Simulation summary

rev-vdW-DF2 gives the band of the Si-O stretch of O bonded to Hf and Si (mixed with the bend of OH bonded to Hf and Si; Hf-O stretch of O bonded to Hf and Si; one mode per cell) at the reacting site before the step O-HfCl(OH)2* + H2O → O-Hf(OH)3* + HCl (earlier: HfCl4 binds at O-H and loses Cl as HCl, then H2O replaces the grafted group's Cl with OH, releasing HCl (twice)) on α-cristobalite SiO2(101) with 4.9 single silanols per nm² (1.6 nm² cell) (remark: not checked against measurements) an IR intensity per cell with the field normal to the surface of 370 km/mol.